According to r2SCAN, an O atom (bonded to 4 Zn; 3.22 Å from the defect) at an O vacancy holding one H (charge +1; as H on metal; the missing O was bonded to 1 Ga and 3 Zn; nearest metals Ga at 1.8 Å, Zn at 2.0 Å, Zn at 2.5 Å, Zn at 2.7 Å and Ga at 3.2 Å) in amorphous Ga-Zn oxide (Ga:Zn = 1:5) (remark: such values missed their lab check; a learned potential made the glass) has a quadrupole coupling C_Q of ¹⁷O of -2.53 MHz and a field-gradient asymmetry η of 0.71. At the HSE06 on r2SCAN geometries level, an O atom (bonded to 2 In and 1 Zn; 2.79 Å from the defect) at an O vacancy holding one H (charge -1; as H on metal; the missing O was bonded to 3 In and 1 Ga; nearest metals Ga at 1.6 Å, In at 1.8 Å, In at 2.3 Å, In at 2.7 Å and In at 3.4 Å) in non-crystalline In–Ga–Zn oxide with [In]:[Ga]:[Zn] = 3:1:1 (remark: such values missed their lab check; a learned potential made the glass; metals trap two of the electrons, and in HSE06 such forms are almost never as stable as charge +1) shows a quadrupole coupling C_Q of ¹⁷O of 5.90 MHz. At the r2SCAN level, an O atom (bonded to 1 In, 1 Ga and 2 Zn; 2.40 Å from the defect) at an O vacancy holding one H (charge -1; as H on metal; the missing O was bonded to 1 In, 1 Ga and 1 Zn; nearest metals Ga at 1.5 Å, In at 1.9 Å, Zn at 2.4 Å, Ga at 3.4 Å and Ga at 3.6 Å) in non-crystalline In–Ga–Zn oxide with [In]:[Ga]:[Zn] = 2:1:1 (remark: such values missed their lab check; a learned potential made the glass; it may ionize in a larger cell; metals trap two of the electrons, and in HSE06 such forms are almost never as stable as charge +1) shows a quadrupole coupling C_Q of ¹⁷O of 3.80 MHz and a field-gradient asymmetry η of 0.12. At the LAK on r2SCAN geometries level, an O atom (bonded to 4 In; 2.54 Å from the defect) at an O vacancy with one H 2.0 Å away (charge -1; as H on metal; the missing O was bonded to 3 In and 1 Zn; the metals nearest to the vacant site are Zn at 1.5 Å, In at 2.0 Å, In at 2.3 Å, In at 2.8 Å and In at 3.0 Å) in amorphous In-Zn-O with In:Zn = 1:1 (remark: such values missed their lab check; a learned potential made the glass; it may ionize in a larger cell; metals trap two of the electrons, and in HSE06 such forms are almost never as stable as charge +1; the sign means little, as η is near 1) shows a quadrupole coupling C_Q of ¹⁷O of -2.05 MHz. At the r2SCAN level, an O atom (bonded to 2 Ga and 1 Zn; 3.23 Å from the defect) at interstitial H (charge -1; as a hydroxyl; nearest metals Zn at 2.2 Å, Zn at 2.4 Å, Ga at 2.5 Å, Ga at 3.0 Å and Ga at 3.0 Å) in amorphous Ga-Zn oxide (Ga:Zn = 1:1) (remark: such values missed their lab check; a learned potential made the glass; metals trap two of the electrons; includes a lasting rearrangement of the glass) shows a quadrupole coupling C_Q of ¹⁷O of 4.73 MHz and a field-gradient asymmetry η of 0.53. According to r2SCAN, an O atom (bonded to 3 Ga; 3.38 Å from the defect) at interstitial H (charge -1; as H on metal; nearest metals Ga at 1.7 Å, Zn at 1.9 Å, Ga at 2.5 Å, Ga at 2.6 Å and Ga at 3.2 Å) in non-crystalline In–Ga–Zn oxide with [In]:[Ga]:[Zn] = 1:4:1 (remark: such values missed their lab check; a learned potential made the glass; usually not the lowest form at this charge) has a quadrupole coupling C_Q of ¹⁷O of 5.39 MHz and a field-gradient asymmetry η of 0.45. At the HSE06 on r2SCAN geometries level, an O atom (bonded to 1 In and 2 Ga; 2.53 Å from the defect) at an O vacancy (charge 0; the missing O was bonded to 2 In and 2 Ga; nearest metals Ga at 1.8 Å, In at 1.9 Å, Ga at 2.4 Å, In at 2.6 Å and Ga at 3.4 Å) in low-density a-InGaZnO4 (ρ = 5.53 g/cm³) (remark: such values missed their lab check; a learned potential made the glass) shows a quadrupole coupling C_Q of ¹⁷O of 4.56 MHz. At the HSE06 on r2SCAN geometries level, an O atom (bonded to 3 Ga; 2.18 Å from the defect) at an O vacancy holding one H (charge +1; as H on metal; the missing O was bonded to 3 Ga; nearest metals Ga at 1.6 Å, Ga at 1.9 Å, Ga at 2.3 Å, Ga at 3.2 Å and Ga at 3.6 Å) in amorphous Ga-Zn oxide (Ga:Zn = 5:1) (remark: such values missed their lab check; a learned potential made the glass; includes a lasting rearrangement of the glass) shows a quadrupole coupling C_Q of ¹⁷O of 5.61 MHz. At the HSE06 on r2SCAN geometries level, an O atom (neighbours Ga at 1.87 Å (which has 5 O), Ga at 1.97 Å (4 O), In at 2.03 Å (6 O); 3.56 Å from the defect) at an O vacancy (charge 0; the missing O was bonded to 4 Ga; nearest metals Ga at 1.9 Å, Ga at 1.9 Å, Ga at 2.4 Å, Ga at 2.8 Å and Ga at 3.1 Å) in amorphous In-Ga-O with In:Ga = 1:5 (remark: such values missed their lab check; a learned potential made the glass; includes a lasting rearrangement of the glass) shows a quadrupole coupling C_Q of ¹⁷O of 4.89 MHz and a field-gradient asymmetry η of 0.54. According to HSE06 on r2SCAN geometries, an O atom (bonded to 3 In and 1 Zn at 1.97 to 2.28 Å) in amorphous In-Zn-O with In:Zn = 5:1 (melt-quench model no. 5, without defects) (remark: such values missed their lab check; a learned potential made the glass) has a quadrupole coupling C_Q of ¹⁷O of 2.43 MHz. At the r2SCAN level, an O atom (bonded to 2 In and 1 Ga; to 3 In and 1 Ga without the defect; 4.00 Å from the defect) at interstitial H (charge -1; as a hydroxyl; nearest metals In at 2.6 Å, In at 2.6 Å, Ga at 2.8 Å, Ga at 2.9 Å and In at 2.9 Å) in amorphous In-Ga oxide (In:Ga = 2:1) (remark: such values missed their lab check; a learned potential made the glass; it may ionize in a larger cell; metals trap two of the electrons, and in HSE06 such forms are almost never as stable as charge +1; includes a lasting rearrangement of the glass) shows a quadrupole coupling C_Q of ¹⁷O of 4.96 MHz and a field-gradient asymmetry η of 0.14. At the HSE06 on r2SCAN geometries level, an O atom (bonded to 3 Zn; 3.88 Å from the defect) at interstitial H (charge -1; as a hydroxyl; nearest metals Ga at 2.5 Å, Zn at 2.6 Å, Zn at 2.7 Å, Zn at 2.8 Å and Ga at 2.8 Å) in amorphous Ga-Zn-O with Ga:Zn = 1:2 (remark: such values missed their lab check; a learned potential made the glass; metals trap two of the electrons, and in HSE06 such forms are almost never as stable as charge +1) shows a quadrupole coupling C_Q of ¹⁷O of 4.04 MHz. At the r2SCAN level, an O atom (bonded to 2 In and 2 Zn at 2.02 to 2.19 Å) in amorphous In-Zn-O with In:Zn = 2:1 (melt-quench model no. 7, without defects) (remark: such values missed their lab check; a learned potential made the glass) shows a quadrupole coupling C_Q of ¹⁷O of -1.91 MHz and a field-gradient asymmetry η of 0.51. According to LAK on r2SCAN geometries, an O atom (bonded to 2 Ga and 1 Zn; 2.64 Å from the defect) at interstitial H (charge -1; as a hydroxyl; nearest metals Ga at 2.4 Å, Ga at 2.4 Å, Ga at 2.6 Å, Ga at 2.9 Å and Ga at 3.0 Å) in amorphous Ga-Zn oxide (Ga:Zn = 2:1) (remark: such values missed their lab check; a learned potential made the glass; metals trap two of the electrons; includes a lasting rearrangement of the glass) has a quadrupole coupling C_Q of ¹⁷O of 4.37 MHz. According to LAK on r2SCAN geometries, an O atom (bonded to 3 In; 3.45 Å from the defect) at interstitial H (charge -1; as a hydroxyl; nearest metals Ga at 2.3 Å, Zn at 2.6 Å, In at 2.7 Å, Ga at 2.8 Å and In at 2.8 Å) in amorphous In-Ga-Zn oxide (In:Ga:Zn = 3:1:2) (remark: such values missed their lab check; a learned potential made the glass; it may ionize in a larger cell; metals trap two of the electrons, and in HSE06 such forms are almost never as stable as charge +1) has a quadrupole coupling C_Q of ¹⁷O of 3.45 MHz. At the LAK on r2SCAN geometries level, an O atom (bonded to 2 In and 1 Ga; 3.88 Å from the defect) at an O vacancy holding two H (charge +2; as one H on metal and a hydroxyl; the missing O was bonded to 2 In and 2 Ga; nearest metals Ga at 2.0 Å, In at 2.3 Å, Ga at 2.3 Å, In at 3.0 Å and In at 3.3 Å) in amorphous In-Ga-O with In:Ga = 1:1 (remark: such values missed their lab check; a learned potential made the glass) shows a quadrupole coupling C_Q of ¹⁷O of 4.38 MHz. At the HSE06 on r2SCAN geometries level, an O atom (bonded to 1 In and 3 Zn at 1.94 to 2.19 Å) in non-crystalline In–Ga–Zn oxide with [In]:[Ga]:[Zn] = 2:1:3 (melt-quench model no. 6, without defects) (remark: such values missed their lab check; a learned potential made the glass) shows a quadrupole coupling C_Q of ¹⁷O of 1.26 MHz. At the LAK on r2SCAN geometries level, an O atom (bonded to 5 Zn; 2.59 Å from the defect) at interstitial H (charge -1; as H on metal; nearest metals Zn at 1.6 Å, In at 1.8 Å, Zn at 2.4 Å, Zn at 2.9 Å and Zn at 3.1 Å) in amorphous In-Zn-O with In:Zn = 1:2 (remark: such values missed their lab check; a learned potential made the glass; usually not the lowest form at this charge) shows a quadrupole coupling C_Q of ¹⁷O of 3.13 MHz. According to HSE06 on r2SCAN geometries, an O atom (bonded to 2 Ga and 1 Zn; 2.49 Å from the defect) at an O vacancy (charge +2; the missing O was bonded to 2 Ga and 1 Zn; nearest metals Ga at 1.6 Å, Ga at 2.0 Å, Zn at 2.4 Å, Ga at 3.3 Å and Zn at 3.3 Å) in non-crystalline In–Ga–Zn oxide with [In]:[Ga]:[Zn] = 1:3:6 (remark: such values missed their lab check; a learned potential made the glass; includes a lasting rearrangement of the glass) has a quadrupole coupling C_Q of ¹⁷O of 4.96 MHz. According to HSE06 on r2SCAN geometries, an O atom (neighbours In at 1.99 Å (which has 4 O), In at 2.02 Å (5 O), Ga at 2.05 Å (5 O); 2.85 Å from the defect) at an O vacancy (charge +2; the missing O was bonded to 1 In and 2 Ga; nearest metals Ga at 2.4 Å, In at 2.5 Å, Ga at 2.5 Å, In at 3.1 Å and Ga at 3.6 Å) in amorphous In-Ga-O with In:Ga = 1:2 (remark: such values missed their lab check; a learned potential made the glass; includes a lasting rearrangement of the glass) has a quadrupole coupling C_Q of ¹⁷O of 5.54 MHz and a field-gradient asymmetry η of 0.62. At the LAK on r2SCAN geometries level, an O atom (of a hydroxyl; neighbours Ga at 1.82 Å (which has 4 O), Ga at 2.04 Å (4 O); H at 0.979 Å; 0.98 Å from the defect) at interstitial H (charge -1; as a hydroxyl; nearest metals Ga at 2.4 Å, Ga at 2.6 Å, Ga at 3.0 Å, Ga at 3.4 Å and Ga at 3.4 Å) in amorphous Ga2O3 (remark: such values missed their lab check; a learned potential made the glass; metals trap two of the electrons; includes a lasting rearrangement of the glass; the sign means little, as η is near 1) shows a quadrupole coupling C_Q of ¹⁷O of 7.17 MHz and a field-gradient asymmetry η of 0.99. According to HSE06 on r2SCAN geometries, an O atom (bonded to 2 In and 2 Ga; 2.64 Å from the defect) at an O vacancy (charge +2; the missing O was bonded to 2 In and 2 Ga; nearest metals Ga at 2.2 Å, Ga at 2.3 Å, In at 2.3 Å, In at 2.4 Å and Ga at 3.6 Å) in amorphous In-Ga-O with In:Ga = 3:1 (remark: such values missed their lab check; a learned potential made the glass) has a quadrupole coupling C_Q of ¹⁷O of 1.06 MHz. According to r2SCAN, an O atom (bonded to 3 In and 1 Zn; 3.70 Å from the defect) at an O vacancy (charge 0; the missing O was bonded to 2 In and 2 Zn; nearest metals In at 1.5 Å, In at 2.0 Å, Zn at 2.5 Å, Zn at 2.9 Å and Zn at 3.0 Å) in amorphous In-Zn-O with In:Zn = 1:3 (remark: such values missed their lab check; a learned potential made the glass; includes a lasting rearrangement of the glass) has a quadrupole coupling C_Q of ¹⁷O of 4.19 MHz and a field-gradient asymmetry η of 0.25. At the LAK on r2SCAN geometries level, an O atom (bonded to 4 In; 3.43 Å from the defect) at an O vacancy (charge +2; the missing O was bonded to 4 In; nearest metals In at 2.0 Å, In at 2.3 Å, In at 2.5 Å, In at 2.6 Å and In at 3.1 Å) in non-crystalline In–Ga–Zn oxide with [In]:[Ga]:[Zn] = 4:1:1 (remark: such values missed their lab check; a learned potential made the glass; includes a lasting rearrangement of the glass) shows a quadrupole coupling C_Q of ¹⁷O of -2.67 MHz.